DFT results

1. titanium molybdenum silicide Ti₃Mo₃Si₄ (Amm2), keeping the Ti₃Mo₃Ga₄ lattice: PBEsol density of states within about 0.2 eV of the Fermi level 0.783 states/eV per atom
2. hexagonal close-packed Ni: r²SCAN density of states within about 0.2 eV of the Fermi level 1.709 states/eV per atom, mean Fermi velocity 2.495 10⁵ m/s, spin polarisation near the Fermi level -83.08 %, largest spin moment on one atom 0.845 μB [experimental value: Ni (fcc, Fm-3m): ordered moment = 0.6 μB (for Ni, 0 K, neutron diffraction)]